TiN(100) (clean surface), reaction [C4H9O3P]H* + MoF6 → [C4H9O3P]MoF5* + HF at a full inhibitor layer of butylphosphonic acid (bound by BuPO3H2 → PC4H10O3* + ½ H2; 5.6 per nm²), less one molecule per cell,, at a gas pressure of 10 Pa, in a 1.78 nm² simulation cell | transition-state theory on rev-vdW-DF2//r2SCAN+rVV10 (remark: not checked against measurements; from a constrained structure, not a true saddle; the adsorbed precursor is ionized, so this holds only at about one per cell; the top may be a constrained point on the way into the layer; with estimated vibrations) | E_a(from adsorbed state, 400 °C) in the Arrhenius rate law 0.34 eV | decadic logarithm of the rate coefficient in s⁻¹ for reaction out of the adsorbed state at 400 °C 9.6
α-quartz GeO2 (P3121), F_O, ground-state configuration in each charge state | DD-r2SCAN (remark: not checked against measurements) | relaxation volume (charge state +1, electron reservoir at the VBM) -1.1 Å^3 | V_rel (q = +1, E_F = CBM) 6.5 Å^3 | dE_f/dε_∥ ((001) biaxial strain, tension positive, charge state +1, E_F = E_VBM) 9 meV/% | strain derivative of the defect formation energy for uniaxial stress along [100] (tensile strain positive), charge state +1, E_F at the VBM, minimum over defect orientations -7 meV/% | formation energy change per unit tensile strain under [100] uniaxial stress, highest value over orientations, q = +1, E_F at the valence band maximum 11 meV/%
transition state in the aqueous cleavage of the Ge-Si bond of GeH(SiH3)2-SiH3 (a cluster model of SiGe) by water, 3 further explicit waters, in pure water, direct path with no adduct; at this point: Ge-O forms, Ge-Si breaks and 4 H transfers | ωB97M-V/SMD//B3LYP-D4 | Ge-Si WBO (bond to leaving group) 0.14 | IAO atomic charge at the Ge centre 0.42 e | net atomic charge of the leaving Si from IAO population analysis -0.21 e | Wiberg bond index of the forming Ge–O bond 0.62
Ga on S's site in free-standing monolayer 2H-WS2 | HSE06 (remark: a lower bound, as the guest's own compounds aren't counted; not checked against measurements) | formation energy of the neutral defect (W-rich, Ga from solid Ga) 2.33 eV | formation energy of the neutral defect (S-rich, Ga from solid Ga) 3.70 eV
the aqueous cleavage of the Si-H bond of Si(SiH3)F2-H (a cluster model of silicon) by HF, 3 further explicit waters, etchant at 1 mol/L, associative path | PBE0-D3(BJ)/SMD//B3LYP-D4 (remark: this method missed its lab check) | Gibbs free energy of the reactant complex relative to the separated reactants at 25 °C 25.4 kJ/mol | ΔG at 25 °C from the separated reactants to the first transition state (Si–F bond formation with hydrogen transfer) 25.0 kJ/mol | Gibbs energy of the addition intermediate at 25 °C measured from the isolated reactants 15.1 kJ/mol | ΔG_TS2 (Si-H breaking + H transfer, T = 25 °C, relative to the free reactants) 45.9 kJ/mol | product-complex free energy at 25 °C, referenced to the free reactants -64.0 kJ/mol
180-degree domain wall lying in (010) in ferroelectric Pca21 Hf0.5Zr0.5O2, with the tetragonal pattern reversed and the polar layers in register, which is locally Pbca, cations ordered in planes that alternate along c, at +2% biaxial strain across the polar axis | r2SCAN (remark: not checked against measurements) | σ_DW 36 mJ/m² | areal energy barrier for the whole domain wall to move by one step, oxygen not leaving its cation tetrahedron 606.3 mJ/m² | change in polarization across the wall, with oxygen staying in its cation tetrahedron 86.3 μC/cm²
precursor complex in the gas-phase ligand metathesis of ScBr3 with SiH3N(CH3)2 yielding Sc(N(CH3)2)Br2 and SiH3Br, calculated as a singlet | r2SCAN-D4//ωB97X-D3(BJ) (remark: not checked against measurements) | 298 K enthalpy referenced to the isolated reactants -149.0 kJ/mol
clean (0001) surface of Ru, reaction F* + SiF3* → SiF4 (ligand's removal by a reducing agent's fragment; following SiF4 → SiF3* + F*; the grafted Si is bonded to three Ru of the surface), surface cell area 1.01 nm² | r2SCAN+rVV10 (remark: not checked against measurements) | overall reaction energy, products separated 0.46 eV | ΔE_r to the adsorbed product state, prior to desorption 0.19 eV | desorption energy of the gas-phase product 0.27 eV